tetragonal titanium monoaluminide [P4/mmm, #123] (L1_0, loaded in hydrostatic tension, σ_11 = σ_22 = σ_33) was studied in r²SCAN, where its triaxial stiffness 3B (3 times the bulk modulus of elasticity) equals 363 GPa.